Computed values

FrKCl2 (R-3m)
functional: PBEsol
elastic stiffness constant C33: 23.89 GPa
elastic stiffness constant C44: 12.11 GPa
Hill-averaged Poisson ratio: 0.290
aggregate compressional wave velocity VP: 2.607 km s⁻¹
vt (polycrystal): 1.417 km s⁻¹
elastic Debye temperature θD: 141.8 K

Co5Al3 (Im-3m)
functional: EAM (force field)
remark: without LO-TO splitting
highest Γ-point phonon frequency: 377 cm^-1

CaZr2TeO8 (Cmmm), +1.5% biaxial strain in the (001) plane
functional: HSEsol
lowest zone-center optical phonon frequency (negative if imaginary): 109.4 cm^-1

SrCo2Al9 (P6/mmm)
functional: PBEsol
electronic density of states near the Fermi level (within about 0.4 eV): 0.204 states/eV per atom

Rh3Ga2Al (P4/mmm)
functional: PBEsol+SOC
electronic density of states near the Fermi level (within about 0.2 eV): 0.387 states/eV per atom

BeHg3S4 (I-42m), +0.5% biaxial strain in the (001) plane
functional: HSE06
a: 5.679 Å
unit-cell parameter c: 11.12 Å
D_calc: 6.847 g/cm3
mean nearest-neighbour (NN) spacing: 2.292 Å
shortest Hg–neighbor distance in the first coordination shell: 2.552 Å
d_max from Hg to its first coordination shell: 2.582 Å

HfTi2InB (P4/mmm)
functional: PET-OMat-S (machine-learned potential)
remark: without LO-TO splitting
highest Γ-point phonon frequency: 661 cm^-1

RbNa5H6 (P-62m)
functional: r2SCAN
remark: doubtful: the cell and its end members may not have kept one structure
mixing enthalpy with respect to P63/mmc NaH and P63/mmc RbH: 42.07 meV/atom

Ga3AlAsSb3 (Pmm2)
functional: rSCAN
remark: doubtful: it includes the strain energy of another functional's geometry
heat of formation: -0.31 eV/atom

Zr2AuGa (Pmm2)
functional: HSE12s+SOC
electronic density of states near the Fermi level (within about 0.2 eV): 0.538 states/eV per atom
⟨vF⟩: 3.893 10⁵ m/s

MgCdZn2Se4 (I-42m)
functional: vdW-DF2
direction-averaged hole mass mh (harmonic mean): 0.234 m0

Cr3Si-type Ti3Pt, -1% biaxial strain in the (111) plane
functional: PBEsol
lowest zone-center optical phonon frequency (negative if imaginary): 117.1 cm^-1

SrCaAgBi (F-43m), on the lattice of SrCaAgSb
functional: B3PW91
remark: doubtful
calculated smallest valence-to-conduction band gap at the same k-point: 0.620 eV

CaPtZn2 (P4/mmm)
functional: BLYP
ρλ product along [001]: 10.91 10⁻¹⁶ Ω m²

Na2HgCl4 (Cmmm)
functional: LDA
remark: doubtful
direction-averaged hole mass mh (harmonic mean): 1.675 m0

Rb2Mg2AsSb (P4mm)
functional: r2SCAN
conduction-band effective mass: 0.18 m0

MoN2 (P6422)
functional: HSE06
calculated energy band gap: 0.93 eV

CsRbP2F8 (C2)
functional: TASK
conduction-band effective mass: 1.93 m0

TiMnSb (P4/nmm)
functional: SevenNet-l3i5 (machine-learned potential)
volume: 18.2 Å3/atom

Hf4InGeN2 (P-6m2)
functional: PET-OMat-S (machine-learned potential)
remark: without LO-TO splitting
highest Γ-point phonon frequency: 513 cm^-1

CsLiHgF6 (P312)
functional: PBEsol
remark: without LO-TO splitting
highest Γ-point phonon frequency: 450 cm^-1

V2MoMn (P4/mmm)
functional: PBEsol
electronic density of states near the Fermi level (within about 0.4 eV): 0.678 states/eV per atom
maximum zone-centre phonon frequency ω_max of the modelled cell: 342.0 cm^-1

SrCaNI (R3m)
functional: r2SCAN
volume: 24.9 Å3/atom

Cd8S6SeTe (R3m)
functional: PBEsol
lowest zone-center optical phonon frequency (negative if imaginary): 16.90 cm^-1